First-principles data

Zn2CuPdSr4 (P-6) / vdW-DF3-opt2 (remark: doubtful: it includes the strain energy of another functional's geometry) / formation energy -0.32 eV/atom
RhRuP (F-43m) / RPA@r²SCAN / formation energy -0.47 eV/atom
AlAuZr2 (I4/mmm) / DFT (PBEsol) / formation energy -0.52 eV/atom
Li4ZrS4 (I-42m) / DFT (PBEsol) / formation energy -1.33 eV/atom
InFeRuNb (F-43m) / DFT (PBEsol) / formation energy -0.12 eV/atom
V4W4Ta (I4/mmm) / DFT (PBEsol) / formation energy -0.06 eV/atom
CdF2, freestanding sheet / DFT (PBEsol) / formation energy -2.06 eV/atom
HfSi2C3 (P3m1) / PET-MAD-S 1.6 (machine-learned potential) (remark: doubtful: it includes the strain energy of another functional's geometry) / formation energy 0.53 eV/atom
Al2Co2AuFeTi2 (P-4m2) / DFT (PBEsol) (remark: not the ground state) / formation energy -0.53 eV/atom
RhGe4 (P3121) / BEEF-vdW / formation energy -0.14 eV/atom
Sn3Nb4 (I4/mmm) / vdW-DF3-opt2 (remark: doubtful: it includes the strain energy of another functional's geometry) / formation energy -0.12 eV/atom
ScAgSe2 (C2/m) / DFT (PBEsol) / formation energy -1.08 eV/atom
ZrPtIn (P-62m) / r2SCAN meta-GGA (remark: doubtful: it includes the strain energy of another functional's geometry) / formation energy -0.92 eV/atom
Pt6MnZn5 (Immm) / HSE06 hybrid DFT (remark: not the ground state) / formation energy -0.74 eV/atom
ordered Sr0.75Ca0.25HgO2 (Pm) / vdW-DF2 (remark: doubtful: it includes the strain energy of another functional's geometry) / formation energy -2.08 eV/atom
ZrVPt2Se8 (P2/m) / r2SCAN meta-GGA (remark: doubtful: it includes the strain energy of another functional's geometry) / formation energy -0.74 eV/atom
PdNiSrSi (P-3m1) / PET-OMat-S (machine-learned potential) / formation energy -0.57 eV/atom
CoCuCl3I (P1) / PET-OMat-S (machine-learned potential) / formation energy -0.62 eV/atom
Mn2Mo3 (P4/mmm) / r2SCAN meta-GGA (remark: doubtful) / formation energy 0.17 eV/atom
Al4PtCo2 (Imm2) / HSE06 hybrid DFT / formation energy -0.31 eV/atom
CsGeI2Br (Pmmm) / DFT (PBEsol) / formation energy -1.07 eV/atom
GaAl2Zn3Ir6 (Cmmm) / GAM (remark: doubtful: it includes the strain energy of another functional's geometry) / formation energy -0.57 eV/atom
AgBaPO4 (P-42c) / r2SCAN meta-GGA / formation energy -2.28 eV/atom
CN2OS2 (P212121) / DFT-LDA (remark: doubtful: it includes the strain energy of another functional's geometry) / formation energy 0.05 eV/atom
Te4As3PSe2 (Cm) / r²SCAN+D3(BJ) (remark: doubtful: it includes the strain energy of another functional's geometry) / formation energy 0.03 eV/atom
ZnCu2Sr2O2S2 (I4/mmm) / MACE-MPA-0 (machine-learned potential) / formation energy -1.50 eV/atom
ordered SnW0.5Mo0.5S4 (P3m1) / rev-vdW-DF2 / formation energy -0.51 eV/atom
ordered Mg2Cd0.5Hg0.5CuSe4 (Pm) / r2SCAN meta-GGA / formation energy -0.84 eV/atom
benitoite-type BaSi4O9 / r2SCAN meta-GGA / formation energy -3.14 eV/atom
TlHg2LiTe4 (I-42m) / SG4 / formation energy -0.23 eV/atom
La4AsSe2S (Fmmm) / r2SCAN meta-GGA / formation energy -2.23 eV/atom
BiAg3Se4 (I-42m) / DFT (PBEsol) / formation energy -0.04 eV/atom